compound & space group & theory & energy of mixing ΔE_mix (reference states: CsK2At3 and CsRb2At3, both in space group P-3m1) [meV per atom] \\
\hline
Cs2RbK3At6 & Cm & N12 & 0.921 \\